DFT results

compound; space group; method; remark; piezoelectric constant d11 [pC/N]; piezoelectric constant d14 [pC/N]
BaFe2O(BO3)2; R32, rhombohedral; r2SCAN+U and HSE06; signs depend on the cell's orientation; 4.6; -19.6